Simulation summary

* aniline adsorbed on fluorinated bixbyite Y2O3(111), with 3.1 bridging F per nm², molecularly adsorbed at 0.52 per nm²: r2SCAN+rVV10 shortest bond from adsorbate N to surface Y 2.56 Å, shortest hydrogen bond (N-H···F, from the adsorbate's H to the acceptor) 1.96 Å, largest change in N-H bond length on adsorption 0.012 Å